Formula	Symmetry	System	Functional	Result
rhombohedral Sc<sub>2</sub>MgO<sub>4</sub>	R3m, rhombohedral	-	DFT (PBEsol)	Debye characteristic temperature from elastic data 603.7 K
Cu2GaAlSe4	I-4	-	r2SCAN meta-GGA	V/N 21.7 Å3/atom
monoclinic CaPbCdO<sub>2</sub>ICl	Cm, monoclinic	-	DFT (PBEsol)	lowest zone-centre optic mode frequency (negative when imaginary) 54.36 cm-1; one-third of the trace of the high-frequency dielectric tensor 4.930; directionally averaged long-wavelength refractive index 2.220
rhombohedral BaPd<sub>2</sub>Ga	R-3m, rhombohedral	-	r2SCAN meta-GGA	V/N 23.6 Å3/atom
Mo6RhCu	Pm-3	-	DFT-LDA	electronic density of states near the Fermi level (within about 0.2 eV) 1.093 states/eV per atom
trigonal SnGeSi	P3m1, trigonal	+1% biaxial strain in the (0001) plane	revTPSS	electronic density of states near the Fermi level (within about 0.2 eV) 0.039 states/eV per atom
Ba2CrSbO6	Fm-3m	-	DFT (PBEsol)	highest spin moment of any atom 2.484 μB
rhombohedral NaNCO	R3m, rhombohedral	at 2.5 GPa	DFT-LDA	effective mass of electrons 0.63 m0